Fe3Pt5 (Cmmm) was studied in r2SCAN meta-GGA, where its second-order elastic constant C11 equals 327 GPa, its second-order elastic constant C12 equals 177 GPa, its second-order elastic constant C13 equals 179 GPa, its second-order elastic constant C22 equals 326 GPa, its second-order elastic constant C23 equals 197 GPa and its second-order elastic constant C33 equals 312 GPa.

Within r2SCAN meta-GGA, recoil-free γ-ray resonance absorption by tin-119 in SnTaO3 (C2) is found to have an average isomer shift relative to CaSnO3 or SnO2 of 2.45 mm/s.

SrAg2GeO4 (I222) was studied in r2SCAN meta-GGA, where its hole effective mass along a equals 0.67 m₀, its hole effective mass along b equals 0.88 m₀ and its c-axis hole mass mh,c equals 2.8 m₀.

VRh5Zn4 (P4/mmm) was studied in r2SCAN meta-GGA, where its volume equals 13.3 A^3/atom.

NaAuTe (P63/mmc) was studied in r2SCAN+rVV10, where its bulk modulus divided by modulus of rigidity equals 2.93, its vl equals 2.76 km s⁻¹, its shear wave velocity equals 1.34 km s⁻¹, its average acoustic velocity equals 1.50 km s⁻¹, its θD equals 152 K and its minimum phonon thermal conductivity equals 0.35 W m⁻¹ K⁻¹.

Within r2SCAN meta-GGA, CeNiZn2 (Cmcm) is found to have a resistivity–mean free path product along the worst axis of 38.4 ×10⁻¹⁶ Ω m².

Within r2SCAN meta-GGA, FeRuIrGa (F-43m) is found to have a D(EF) with spin-orbit interaction of 0.38 per eV per atom.

Within r2SCAN meta-GGA, magnesium silver antimonide (MgAgSb) (Pnma) is found to have an ωp of 1.83 eV, an rms electron group velocity at EF of 6.49 ×10⁵ m/s, a ρ0λ product of 98.1 ×10⁻¹⁶ Ω m², a minimum unscreened plasma frequency of 1.50 eV, a max. plasma freq. of 2.34 eV and a ρ0λ along the best axis of 59.8 ×10⁻¹⁶ Ω m².